Computed values

Compound  Space group  System  Theory  Remark  Result
ordered BiTe0.5Se0.5  P3m1, #156  +1.5% (0001) biaxial strain  LDA  doubtful: the gap is so narrow that the bands may be crossed or inverted  calculated energy gap 0.1 eV
MoNbN2  P321, #150  -  MACE-MPA-0 (machine-learned potential)  -  bulk modulus 314 GPa
MoNbAl4  P2  at 10 GPa  PBEsol  -  electronic density of states near the Fermi level (within about 0.4 eV) 0.738 states/eV per atom
WTi2VO8  C2/m, #12  -0.5% (010) biaxial strain  PET-OMat-S (machine-learned potential)  -  cell volume per atom 11 Å^3/atom
BiIn2GaS6  R3  -  BLYP  doubtful: it includes the strain energy of another functional's geometry  E_f -0.4 eV/atom
HfPtVTe6  P3m1  -  LDA  -  electronic density of states near the Fermi level (within about 0.2 eV) 0.514 states/eV per atom; spin polarisation in the vicinity of the Fermi level 50.95 %; maximum local spin moment 1.462 Bohr magnetons
GeSi3C3Sn  P3m1, #156  at 1.5 GPa  rev-vdW-DF2  -  (V − V_0)/V_0 -1.819 %
boron subphosphide (B6P)  R-3m, #166  at 6 GPa  PBE  -  cell volume per atom 9 Å^3/atom
ScNbC2  R-3m  +0.5% biaxial strain in the (0001) plane  MACE-MPA-0 (machine-learned potential)  -  cell volume per atom 12 Å^3/atom
In2GaAlO6  R3  -  PBE  -  cell volume per atom 11 Å^3/atom
In4TeSeS2  -  2D sheet, uniaxial strain of +2% in the sheet plane, transverse to the shortest primitive vector, no Poisson relaxation  PBEsol  -  m_e* 0.20 m_e
cubic barium zirconium oxide  -  uniaxial [001] strain of +0.75%  r²SCAN  doubtful  hole effective mass (harmonic mean over directions) 1.273 m_e